r²SCAN predicts that AlZn2SbSe2 (C222) has a G of 29 GPa and an elastic modulus of 75 GPa.

HSE gives PaSc5C5 (protactinium scandium carbide) (Cm) a calculated smallest direct band-gap energy Eg,dir of 0.64 eV.

r2SCAN+rVV10 predicts that Ti18CsB18O6N6 (P-62m) has a G of 76 GPa and an elastic modulus of 195 GPa.

a search for surface states (r2SCAN) predicts that Be2Zn2Se3S (C2) (remark: may differ on a face or cut of like energy) has a semilocal-DFT surface bandgap of 2.97 eV.

HSE gives CeSc6In9(BO3)16 (R-3) (remark: the magnetic order is undecided) a magnetic moment per atom of 0.0 μ_B/atom.

r2SCAN+rVV10 predicts that In3Se4S (Cm) has a bulk elastic modulus of 30 GPa.

r²SCAN gives Sr4NaSiS4 (Pban) a mass density of 3.27 g/cm³ and an E_coh of 4.43 eV/atom.

r²SCAN gives a dilute O solute in Sc2HfN3 (P63/mmc) an E_sol(O_N) of -6.86 eV, a solution energy of O on the N site at saturation of -0.77 eV and a volume change per O atom substituting for N of -0.9 Å^3.